According to DFT-PBEsol, RuAgCu2 (#10) (+3.6% (001) biaxial strain, out-of-plane dimension fixed) has a density of states N(E) averaged over approximately EF ± 0.2 eV of 0.547 states/eV per atom, a Fermi velocity averaged over the Fermi surface of 4.343 10⁵ m/s, an E(ε) − E(0) of 44.07 meV per atom and an average in-plane normal stress (+ tensile, − compressive) of 13.41 GPa.

According to DFT-r2SCAN, RbCuScF6 (#149) (remark: doubtful: the average over energy may be far from the value at the Fermi level itself, and can even change the other way) has a density of states N(E) averaged over approximately EF ± 0.2 eV of 0.618 states/eV per atom.

According to DFT-HSE06, Pd8In (#139) has a density of states N(E) averaged over approximately EF ± 0.2 eV of 0.725 states/eV per atom.

According to DFT (LDA), Zr2TiS2Se4 (#156) has a density of states N(E) averaged over approximately EF ± 0.2 eV of 0.154 states/eV per atom.

At the DFT-PBEsol level, YSc2Pd3 (#123) (+1.6% (001) biaxial strain, out-of-plane dimension fixed) shows a density of states N(E) averaged over approximately EF ± 0.2 eV of 0.680 states/eV per atom and an average in-plane normal stress (+ tensile, − compressive) of 3.828 GPa.

At the DFT-PBEsol level, Pd6Si (#123) (cell parameters taken from Au6Si) shows a density of states N(E) averaged over approximately EF ± 0.2 eV of 0.769 states/eV per atom, a Voigt–Reuss–Hill shear modulus of 30.50 GPa, a Hill-averaged Young's modulus of 80.69 GPa, a C11 of 109.5 GPa, a C12 of 55.81 GPa and a C13 of 57.45 GPa.

At the DFT (LDA) level, Ti6RuPd (#200) shows a density of states N(E) averaged over approximately EF ± 0.2 eV of 1.348 states/eV per atom.

According to optPBE-vdW, Ba4Se3 (#12) (cell parameters taken from Sr4Se3) has a density of states N(E) averaged over approximately EF ± 0.2 eV of 0.606 states/eV per atom.

At the MS-PBEl level, Ti2Rh (#139) (-1.5% [001] uniaxial strain) shows a density of states N(E) averaged over approximately EF ± 0.2 eV of 0.440 states/eV per atom, a Fermi velocity averaged over the Fermi surface of 4.170 10⁵ m/s, an E(ε) − E(0) of 2.241 meV per atom and a uniaxial stress σ (positive in tension) of -2.898 GPa.

At the optB86b-vdW level, MgNi4Zn3 (#123) (cell parameters taken from MgPd4Zn3) shows a density of states N(E) averaged over approximately EF ± 0.2 eV of 0.392 states/eV per atom.

At the DFT-r2SCAN level, BaCu2InSe3S (#8) (-1.5% [010] uniaxial strain) shows a density of states N(E) averaged over approximately EF ± 0.2 eV of 0.397 states/eV per atom, an E(ε) − E(0) of 1.253 meV per atom and a uniaxial stress σ (positive in tension) of -1.009 GPa.

According to PBEsol+SOC, LaOs2Zn2C (#123) has a density of states N(E) averaged over approximately EF ± 0.2 eV of 0.523 states/eV per atom.

At the DFT (LDA) level, VPtSSe3 (#156) (cell parameters taken from TaPtSSe3) shows a density of states N(E) averaged over approximately EF ± 0.2 eV of 0.476 states/eV per atom, a spin polarisation near the Fermi level of 64.50 % and a maximum spin magnetic moment on a single atom of 1.154 Bohr magnetons.

According to r²SCAN+rVV10, Sr4Ni3As (#25) has a density of states N(E) averaged over approximately EF ± 0.2 eV of 0.532 states/eV per atom.

According to WC, Au3Ag (#25) (remark: doubtful) has a density of states N(E) averaged over approximately EF ± 0.2 eV of 0.314 states/eV per atom.

According to PBEsol+D3(BJ), LaAuCuGa2 (P4/nmm) (+1% biaxial strain in the (001) plane, other dimensions held) has a density of states N(E) averaged over approximately EF ± 0.2 eV of 0.604 states/eV per atom.